Computed values

* Ir4Ba3Ge16 (space group Fmmm): optPBE-vdW density of states N(E) averaged over approximately E_F ± 0.4 eV 0.443 states/eV per atom